Calculated properties

An O atom (neighbours In at 2.05 Å (which has 5 O), In at 2.16 Å (5 O), Zn at 2.16 Å (5 O), Zn at 2.30 Å (4 O); 2.85 Å from the defect) at an O vacancy holding one H (charge +1; as H on metal; the missing O was bonded to 2 In and 1 Zn; nearest metals Zn at 1.9 Å, In at 2.2 Å, In at 2.5 Å, Zn at 3.2 Å and In at 3.2 Å) in a-In-Zn-O (cation ratio In:Zn = 5:1) was studied in r²SCAN (remark: such values missed their lab check; a learned potential made the glass), where its ¹⁷O quadrupolar coupling constant C_Q equals 3.29 MHz and its quadrupolar asymmetry equals 0.73.

the reaction CH3CH2CH2CH2* → CH3CH2CH2CH* + H* on Si-terminated ZrSi2(021) (axes c < a < b) was studied in RPBE//rev-vdW-DF2, where its forward barrier E_a,fwd, referenced to the adsorbed reactant equals 1.06 eV.

Within r²SCAN+rVV10, the reaction O-Mn(EtCp)* + H2S → O-Mn(SH)* + EtCpH (co-reactant's ligand exchange; following O-H* + Mn(EtCp)2 → O-Mn(EtCp)* + EtCpH; the grafted Mn is bonded to one O and one OH of the surface) on α-cristobalite SiO₂(101) surface with a single-silanol density of 4.9 nm⁻² (1.63 nm² surface cell) (remark: this method missed its lab check on barriers) is found to have an activation energy with respect to the adsorbed reactant of 0.43 eV, a transition state energy with respect to the isolated reactants of -0.07 eV, a reverse barrier from the adsorbed products of 0.58 eV and an overall barrier height, largest energy difference between any state and a later, higher one, counting desorption of 0.86 eV.

a shorted capacitor of polar (Pca21) Hf0.5Zr0.5O2 (001) on Ti-ended TiN(111) and under RuAl(110) (8 cation planes thick, ordered alloy, rock-salt TiN and CsCl-type RuAl strained to fit the film, abrupt single-domain model, polarization counted from cubic fluorite) was studied in RPBE on r²SCAN+rVV10 geometries (remark: not checked against measurements), where its up-minus-down polarization difference in n-type SBH, averaged over both electrodes equals 0.46 eV and its up-polarity energy with respect to down polarity equals -0.81 J/m2.

Within HSE06-D3(BJ)//r²SCAN+rVV10, the reaction Al(CH3)2* → AlCH3* + CH3* (decomposition of an adsorbed fragment; the group's CH3 moves to a surface Al atom that is three or more bonds from its site, and its Al atom bonds to a surface N atom that is two bonds from its site) at two bonded surface atoms (Al-H and N-Al(CH3)2) on otherwise clean AlN(101̄0) surface (1.23 nm² supercell) (remark: not checked against measurements) is found to have a ΔE_r of -0.31 eV and a reaction energy (to the product, at the best site found) of -0.59 eV.

Within RPBE//rev-vdW-DF2, the reaction Ti(CH3)2(Cp)* → Ti(CH3)(Cp)* + CH3* on Si-terminated TiSi(210) (axes b < c < a) (remark: this method puts whole depositions too far uphill) is found to have a surface reaction energy ΔE, each adsorbate in its own cell of -0.25 eV.

Within RPBE//r²SCAN+rVV10, the etch step *Ga + *NH2 + HF(g) → *Ga-F + NH3(g) (HF turning NH2 into NH3; once the site has reacted with 1 HF) on F/H-terminated GaN(101̄0) (one F per surface Ga, one H per surface N) (0.99 nm² surface cell) (remark: not checked against measurements; a better way to the gas may need less; includes a rearrangement after desorption) is found to have a desorption energy of the gas-phase product of -0.26 eV.

A Ga atom (neighbours O at 1.83, 1.87 and 1.88 Å; H at 1.60 Å; nearest metal Ga at 3.04 Å; 1.6 Å from the defect) at an O vacancy holding one H (charge -1; as H on metal; the missing O was bonded to 1 In, 1 Ga and 1 Zn; nearest metals Ga at 1.7 Å, In at 2.0 Å, Zn at 2.2 Å, Ga at 3.2 Å and Ga at 3.7 Å) in amorphous oxide with a metal composition of In:Ga:Zn = 1:4:1 was studied in HSE06 ΔSCF on r²SCAN geometries (remark: not checked against measurements; a learned potential made the glass; metals trap two of the electrons, and in HSE06 such forms are almost never as stable as charge +1; without the cell's charged background, about 0.2 eV higher per unit of positive charge), where its Ga 2p core-level binding energy shift relative to the Ga average in the defect-free film equals 0.22 eV.

the fourth intermediate in the aqueous oxidation of the Cd-Se bond of Cd(OH)(H2O)2-SeH (a cluster model of CdSe) by Br2 (3 further explicit waters, etchant at 1 mol/L, multistep oxidation; at this point: with the bond whole and a new group other than water on the metal after the oxidant has split) was studied in B3LYP-D4/C-PCM, where its length of the Cd–Se bond to the leaving group equals 2.979 angstrom, its Cd–Br distance to the incoming group equals 2.652 angstrom and its entering group–reaction centre–leaving group bond angle equals 66 degrees.

substitutional Pd on one Si site 1.5 Å below the Si-terminated IrSi(011) surface (unit cell with b < a < c) was studied in rev-vdW-DF2 (remark: this method missed its lab check on pure metals; a whole plane shifted sideways, so it may depend on the slab's size), where its substitution energy E_sub (Pd on the Si site, elemental solid reference states) equals 2.62 eV.

Within HSE06//r²SCAN+rVV10, the removal of one surface atom as GaCl2(g) on Cl-covered GaAs(110) at a coverage of 13.3 Cl atoms/nm², starting from the clean surface (1.35 nm² surface cell) (remark: not checked against measurements; a rebuilt layer, which a real surface needn't reach; an upper bound) is found to have an energy of removal at the most favourable site found, using surface ligands where any are needed of 2.54 eV.

B on Si's site next to a vacancy of N in beta-Si3N4 [P63/m] (on the N site with 3 Si neighbours at a mean 1.73 Å, net spin 1 μB at charge +1 and 0 μB at charge 0) was studied in HSE (remark: one charge is never the lowest (negative U); from an extrapolated curve; such values missed their lab check), where its relaxation energy in charge state +1, from the equilibrium geometry of charge state 0 equals 1.35 eV and its Huang–Rhys factor S for relaxation in charge state +1 from the geometry of charge state 0 equals 35.

Within r²SCAN+rVV10//rev-vdW-DF2, the reaction Al(Me-amd)(CH3)2* → Al(CH3)2* + Me-amd* on Al-terminated Ni2Al3(10-11) (Me-amd: N,N'-dimethylacetamidinate) (remark: the same calculation in rev-vdW-DF2 missed its lab check) is found to have a forward barrier E_a,fwd, referenced to the adsorbed reactant of 0.58 eV and a transition-state energy referenced to the vapor-phase reactant of -1.83 eV.

A S–Ni defect pair (S_Si–Niᵢ) in diamond cubic elemental silicon [#227] (q = +2) was studied in r²SCAN (remark: such values missed their lab check; one k-point can split like atoms by about 0.3 eV; the frozen core may make Si's shifts 10 to 20% too large), where its defect-induced change in the 2p binding energy of one silicon atom 3.5 Å from the center of the defect (initial-state model, relative to the perfect crystal) equals 0.65 eV, its initial-state Si 2p ΔBE referenced to the defect-free host (1 atom, distance to defect center 3.6 Å, algebraic minimum over 2 nonequivalent sites at that distance) equals 0.61 eV, its Si 2p BE shift vs. defect-free bulk in the initial-state approximation (single atom 3.6 Å from the defect centre, higher-valued of 2 environments at this distance) equals 0.76 eV, its defect-induced change in the 2p binding energy of one silicon atom 3.7 Å from the center of the defect (initial-state model, relative to the perfect crystal) equals 0.58 eV, its initial-state Si 2p core-level shift (CLS) in binding energy vs. pristine bulk, mean over 2 atoms 4.0 Å from the defect centre equals 0.53 eV and its defect-induced change in the 2p binding energy of one silicon atom 4.3 Å from the center of the defect (initial-state model, relative to the perfect crystal) equals 0.52 eV.

Ge on Al's site next to Zn on Al's site in α-Al2O3 [R-3c] (charge -1, spin 1/2, about C3 symmetry, nucleus: Al with 6 O at 1.83 to 2.00 Å, 3.46 Å from the atom with the most spin, mean of 3 alike) was studied in r²SCAN on HSE06 geometries (remark: this charge is never the stable one; the isotropic part lacks core polarization), where its isotropic component of the aluminum-27 hyperfine interaction equals 7.18 MHz and its axial part b of the aluminum-27 hyperfine interaction (A∥ = A_iso + 2b) equals 0.57 MHz.

Within r²SCAN, monoclinic Hf₀.₅Zr₀.₅O₂, space group P21/c, with Sr on 3.12% and Ta on 6.25% of cation sites (no applied stress, one SQS realization with cell contents Zr₁₅Hf₁₄Ta₂SrO₆₄) (remark: not checked against measurements) is found to have a theoretical electronic band gap (counting any defect levels) of 4.10 eV.

A freestanding (0001) thin film (t = 1.9 nm) of hexagonal vanadium disilicide [#180] (at 300 K, for charge transport in the [112̄0] direction in a slab of 9 atomic planes) was studied in RPBE on rescaled r²SCAN geometries (remark: not checked against measurements), where its ballistic conductance per unit width equals 7.92 G₀/nm, its G_ballistic/A equals 0.320 ×10¹⁵ S/m², its ballistic conductance per area normalized to the bulk value equals 0.767, its electrical conductivity normalized to the bulk value for the same constant relaxation time equals 0.708 and its majority-spin fraction of the ballistic conductance equals 47 %.

a shorted capacitor of polar (Pca21) Hf0.5Zr0.5O2 (001) between Mo(110) electrodes (8 cation planes thick, ordered alloy, bcc Mo strained to fit the film, abrupt single-domain model, polarization counted from cubic fluorite, with Zr in place of all the outermost cations at its top interface, polarized away from the top interface) was studied in TASK on r²SCAN+rVV10 geometries (remark: not checked against measurements), where its Δ(E_CBM − E_F) at the top interface relative to the stoichiometric termination equals 0.25 eV.

Within r²SCAN, an In atom (bonded to 5 O; 3.43 Å from the defect) at an O vacancy holding one H (charge -1; as H on metal; the missing O was bonded to 2 In and 1 Ga; nearest metals In at 1.9 Å, In at 2.0 Å, Ga at 2.8 Å, In at 3.4 Å and In at 3.4 Å) in amorphous In-Ga oxide (In:Ga = 2:1) (remark: not checked against measurements; a learned potential made the glass; it may ionize in a larger cell; metals trap two of the electrons, and in HSE06 such forms are almost never as stable as charge +1; includes a lasting rearrangement of the glass; without the cell's charged background, about 0.2 eV higher per unit of positive charge; with the core hole its sign may differ) is found to have an initial-state In 1s core-level binding energy shift relative to the In average in the defect-free film of -0.02 eV and an initial-state In 1s core-level shift (CLS) from the same atom's binding energy in the pristine structure of -0.58 eV.

Within GGA-PBEsol, zinc blende AlN with Dy on 25% of the cation sites (stress-free, one quasi-random Al36Dy12N48 cell) (remark: the same calculation in HSE06 missed its lab check; 4f levels left out) is found to have a theoretical electronic band gap (counting any defect levels) of 2.72 eV.

Within harmonic transition-state theory on r²SCAN+rVV10//rev-vdW-DF2, AlH(CH₃)₂(ads) → AlH(CH₃)(ads) + CH₃(ads) on the Al-terminated (110) surface of Al₃Ta at a CH₃ precoverage of 8.6 nm⁻² (surface cell area 1.4 nm²) (remark: the same calculation in rev-vdW-DF2 missed its lab check on clean surfaces' barriers; an adsorbed state may be short-lived; the layer has a lower arrangement that the search missed; the surface itself rearranges; the layer rearranges into a higher form than its reference, and a lower one may exist; only an estimate, as no saddle converged; may be too fast, as any rise to the separated fragments isn't counted; a reactant or product has no intact minimum) is found to have a log₁₀ of the forward rate constant k_f (s⁻¹) at 200 °C of 4.6, a log₁₀ of the forward rate constant k_f (s⁻¹) at 300 °C of 5.4 and a log₁₀ of the forward rate constant k_f (s⁻¹) at 400 °C of 6.0.

Al on Ga's site near the interface of amorphous Al2O3 on amorphous InGaZnO4 (1.1 Å into the amorphous InGaZnO4 from interface 1, at a site bonded to 4 O) was studied in HSE (remark: one site in one model), where its net spin polarization N↑ − N↓ in charge state 0 equals 0.00 μ_B, its d(Al–O), shortest bond of the Al atom, q = 0 equals 1.771 angstrom and its net atomic charge on the Al atom from IAO population analysis, charge state 0 equals 1.30 e.

perovskite BaTiO3 with 1 Cd for Ba in 8 formula units (stress-free, space group Cm, pseudocubic axes a ≤ b ≤ c, single domain at 0 K and fixed strain) was studied in r²SCAN+rVV10 with PBEsol's Born charges and ε∞ (remark: this method missed its lab check; functionals give different space groups; seems to include a switch that may be irreversible; the cell is polar, so this may be a frozen ferroelectric's response), where its relative permittivity ε_r in the a direction from the D–E chord between ±1 MV/cm equals 213, its field-induced polarization along a at 1 MV/cm (stiffer sense) equals 10.03 μC cm⁻², its energy-storage density W at E = 1 MV/cm (E ∥ a, stiffer sense) equals 4.17 J/cm³, its change in a-axis polarization from 0 to 1 MV/cm for the field polarity with the larger response equals 27.47 μC cm⁻² and its volumetric energy density on charging to 1 MV cm⁻¹ in the dielectrically softer sense along a equals 6.47 J/cm³.

Within B3LYP-D4/C-PCM, the second intermediate in the aqueous cleavage of the Si-O bond of Si(OSiH3)3-OH (a cluster model of SiO2) by water (helped by ethylenediamine) (3 further explicit waters, etchant at 1 mol/L, associative path; at this point: adduct) is found to have a length of the Si–O bond to the leaving group of 1.678 angstrom.